rev-vdW-DF2 run on ScAlSe3 (space group R3m) finished: magnetic moment per atom = 0.00 μ_B/atom